DFT results

face-centered cubic Rh by PBE+SOC → density of states within about 0.2 eV of the Fermi level 1.404 states/eV per atom, mean Fermi velocity 5.614 10⁵ m/s
MgSnS2 (space group P4/mmm), on the lattice of MgSnSe2 by revPBE → density of states within about 0.2 eV of the Fermi level 0.035 states/eV per atom